Computed values

- ilmenite-type ZnSnO3 in R-3, C substituting for Zn, 1 in 8: vdW-DF3-opt2 (remark: doubtful: it includes the strain energy of another functional's geometry) substitution energy 4.57 eV